TaVWN3 (Amm2, no. 38), uniaxial [001] strain of +1.2% by r2SCAN -> largest Ta–ligand distance in the first coordination shell 2.194 angstrom, average lateral strain -0.238 %
ordered GaTe0.25Se0.75 (P2/m, no. 10), (001) biaxial strain, ε = +3% by r2SCAN+D3(BJ) -> cell volume per atom 27.1 Å^3/atom